We ran DFT-HSE06 on B on Si's site next to interstitial O in diamond cubic Si (space group Fd-3m) (in its lowest form at each charge) and found that its lowest principal value of the elastic dipole tensor for q = -1, EF = E_VBM (positive = expansive) is -9.2 eV, its intermediate principal value of the elastic dipole tensor (positive = expansive) for charge state -1, Fermi level at the VBM is -8.5 eV and its elastic dipole tensor, max. principal value (q = -1, EF at VBM, > 0 for expansion) is 6.4 eV.
When perovskite CaTiO3 with 1 Ga for Ti and 1 F for O in 8 formula units (lowest arrangement found, stress-free, space group P1, pseudocubic axes a ≤ b ≤ c) is calculated with r²SCAN+rVV10 (remark: not checked against measurements; functionals disagree on how polar it is; includes local shifts around the defects), the average Ti polar off-centering along a is 0.011 Å, the average polar displacement of Ti along b is 0.004 Å and the mean Ti polar displacement along the c axis is 0.049 Å.
When HfCl4 adsorbed on amorphous SiO2 with a surface F density of 4.1 nm⁻² (1.45 nm² surface unit cell) is calculated with transition-state theory on r²SCAN+rVV10 (remark: not checked against measurements; one patch of a glass that a learned potential made; the slab has a lower form), the Ea(molecular desorption, 250 °C) in the Arrhenius rate law is 0.51 eV, the log10(A_des / s⁻¹) for molecular desorption at 250 °C is 16.4, the log10 of the rate constant for non-dissociative desorption in s⁻¹ at 150 °C is 10.3, the log10 of the rate constant for non-dissociative desorption in s⁻¹ at 250 °C is 11.5, the log10 of the rate constant for non-dissociative desorption in s⁻¹ at 350 °C is 12.3 and the log10 of the rate constant for non-dissociative desorption in s⁻¹ at 450 °C is 12.8.
When an In atom (neighbours O at 2.13, 2.13, 2.24, 2.30 and 2.37 Å; H at 1.88 Å; nearest metal In at 3.15 Å; 1.88 Å from the defect) at an O vacancy holding one H (charge +1; as H on metal; the missing O was bonded to 2 In and 1 Ga; nearest metals In at 1.8 Å, In at 2.0 Å, Ga at 2.8 Å, In at 3.6 Å and Ga at 3.7 Å) in amorphous In-Ga mixed oxide with a molar In-to-Ga ratio of 1:1 is calculated with HSE06 ΔSCF on r²SCAN geometries (remark: not checked against measurements; a learned potential made the glass; includes a lasting rearrangement of the glass; without the cell's charged background, about 0.2 eV higher per unit of positive charge), the EB(In 3d) − ⟨EB(In 3d, defect-free film)⟩ is -0.20 eV.
When CsCl-type BeRh (relaxed using the r2SCAN functional) is calculated with DFT-PBEsol, the specific Sharvin conductance, (001) plane is 1.40 ×10¹⁵ S/m², the specific Sharvin conductance, (110) plane is 1.43 ×10¹⁵ S/m² and the specific Sharvin conductance, (111) plane is 1.44 ×10¹⁵ S/m².
When the gas-phase reaction AlH2Et → AlH + C2H6 is calculated with r²SCAN-D4//PBE0-D3(BJ) (remark: not checked against measurements), the heat of reaction at 298 K (ΔH, negative if exothermic) is 120.9 kJ mol⁻¹.
We ran PBE0-D3(BJ) on the gas-phase reaction TiCp2Cl2 + H2 → TiCpHCl2 + CpH and found that its magnitude of the imaginary frequency at the transition state is 920 cm⁻¹, its breaking H-H bond length in the transition state is 1.123 Å, its r‡(Ti···C), breaking is 2.736 Å, its TS C-H bond distance (bond being made) is 1.339 Å and its TS Ti-H bond distance (bond being made) is 1.734 Å.
When N on O's site in amorphous In-Ga-Zn oxide (In:Ga:Zn = 1:4:1) (at an O site originally bonded to Ga at 1.82 Å, Ga at 1.83 Å, Zn at 2.02 Å) is calculated with DD-PBE0 (remark: a learned potential made the glass; not checked against measurements, and a related check on crystals missed; a single hole may be bound too weakly; one site in one model; includes a lasting rearrangement of the glass), the donor ionization energy (+/0) is 1.81 eV and the (+/0) charge transition level above the VBM is 2.33 eV.
We ran DD-r²SCAN on As at the O position (As_{O}) in monoclinic Ga2O3 (on O bonded to 4 Ga at 2.01 Å on average, magnetization 0 μB per cell at charge +5 and 1 μB per cell at charge +4) (remark: it has rearranged away from the named sites; the same atoms are lower as another defect; one charge is never the lowest (negative U); an unsure charge correction; the host also self-traps holes; such values missed their lab check) and found that its vertical photoluminescence energy for hole capture at charge +4 is 0.95 eV.
We ran r²SCAN on PBEsol geometries on Ni lattice sites left vacant at random in cubic NiSi2 (space group Fm-3m) (9% of Ni sites, equivalent to 2.9 per 100 total lattice sites) and found that its density of states at the Fermi level is 0.29 states/(eV atom).
We ran RPBE//r²SCAN+rVV10 on the etch step (*Ge)SiHF2 + HCl(g) → *GeH + SiHClF2(g) (HCl breaking the last Si-Ge back bond) on H-terminated Ge(111) (one H per surface Ge atom) (1.25 nm² supercell) (remark: r2SCAN+rVV10 missed its lab check on barriers) and found that its activation energy Ea with respect to the adsorbed reactant state is 1.51 eV, its transition-state energy minus the sum of the isolated reactant energies is 1.53 eV and its reverse activation barrier with respect to the adsorbed final state is 2.28 eV.
We ran ωB97X-D3(BJ) on the reactant complex of the gas-phase protolysis Co(acac)2 + N2H4 → Co(NH2NH)(acac) + Hacac (quartet; Hacac: acetylacetone (enol), acac: acetylacetonate) and found that its entropy difference ΔS vs. free reactants (298 K, 1 bar) is -139.7 J/(mol K), its Hirshfeld charge of the first reactant fragment is -0.20 e and its Nα − Nβ on the first reactant fragment is 2.94.